First-principles data

compound; case; theory; p-orbital spin population in the atom's PAW sphere [electrons]
m-HfO2; Sn(Hf)–Y(Hf) center, charge 0, spin 1/2, about C1 symmetry, nucleus: O with 3 Hf at 2.16 to 2.20 Å and 1 O at 2.23 Å, with the most spin; HSE06; 0.505
baddeleyite (ZrO2); Pb(Zr) defect, charge +1, spin 1/2, about C1 symmetry, nucleus: O with 2 Zr at 2.08 to 2.13 Å, 1 O at 2.31 Å and 1 Pb at 2.49 Å, with the most spin; HSE06; 0.465